Computed values

Si: the Si(001) surface with 2 B, 1 Si and 3 H added, structure 2835ab by PBEsol => energy from the start -0.63 eV
SiC: 4H-SiC with 1 Al and 2 C added, and 2 Si removed, in charge state −1, structure f22872 by r2SCAN => energy from the start -0.87 eV
HfO2: monoclinic HfO2 with 1 O and 3 H added, in charge state −1, structure b96907 by r2SCAN => energy from the start -3.40 eV